| Compound | System | Functional | Remark | Result |
|---|---|---|---|---|
| an isolated pair of neutral Lu and Re atoms | lowest electronic state found, head-on collision, by centre-of-mass energy | scalar-relativistic MP2 | not checked against measurements | distance of closest approach at 300 eV 0.970 Å |
| isolated Lu⁰–Lu⁰ atom pair | head-on impact, CM-frame energies, lowest electronic state obtained | scalar-relativistic MP2 | not checked against measurements | distance of closest approach at 1 eV 2.181 Å; distance of closest approach at 100 eV 1.184 Å |